hybrid DFT (HSE06) predicts that the rhodium scandium sulfide RhSc3S6 (R-3) has a hole mass (harmonic mean over directions) of 0.463 m_e.
DFT (LDA) predicts that ZnInAlSe4 (I-4) has a hole mass (harmonic mean over directions) of 0.275 m_e, a shear modulus (Hill average) of 23.40 GPa, a Young's modulus (Hill average) of 59.27 GPa, an elastic constant C11 of 61.73 GPa, an elastic constant C12 of 28.85 GPa and an elastic constant C13 of 34.71 GPa.
MS2 gives the silver lithium gallium fluoride Ag2LiGaF6 (Fm-3m) a hole mass (harmonic mean over directions) of 2.701 m_e.
DFT-PBEsol gives BaSiTe3 (C2/m) a hole mass (harmonic mean over directions) of 0.338 m_e.